Simulation summary

Crystal  Symmetry  Method  Volume [Å³/atom]
HfSeS  P3m1  r2SCAN  25.0